Calculations on the (110) surface of PbSn4Te5 (space group I4/mmm) (6.4 Å film) with DFT-HSE06 yield an electron affinity of 3.19 eV.
Calculations on the (100) surface of alpha-diplatinum silicide (4.0 Å film) with DFT-PBE yield a work function of 5.32 eV. When Pt2Si (I4/mmm) is measured, the work function is 5.6 eV (approximate mid-value of reported values).
Calculations on an As substitutional on Pb (next to 1 C) in a sheet of Pb3Si2C3 (8.33% As) with DFT-PBE yield a density of states within about 0.4 eV of the Fermi level of 0.209 states/eV per atom.
Calculations on a Ga substitutional on Si (site 4 of 4) in SnSi4C3Ge2 (space group P3m1, no. 156) (25% Ga) with DFT-r2SCAN yield a lattice constant a of 3.482 Å, a lattice constant c of 15.06 Å, a mean distance from the doped site to its 3 nearest neighbours of 2.071 Å and a change in volume per atom of 2.685 %.
With DFT-PBEsol, we obtain for Sn2GeSi11C2 (space group Cm, no. 8) a volume of 18.7 Å³ per atom.
Calculations on a S substitutional on N in ordered Ga0.25Al0.75N (space group P-43m, no. 215) (1 in 16) with PBE+D3 (remark: doubtful) yield a net spin moment of the cell of 0.313 μB and a largest spin moment on one atom of 0.009 μB.
Calculations on the (10-10) surface of Pb2CdS2Se (space group P-3m1, no. 164) (7.1 Å film) with DFT (LDA) yield an ionization potential of 5.24 eV.
With AM05, we obtain for the neutral Si vacancy (site 7 of 9) in ordered Ge0.25Si0.75 (space group P3m1, no. 156) (48-atom cell, Si-rich) (remark: doubtful: it includes the strain energy of another functional's geometry) a formation energy of 3.01 eV.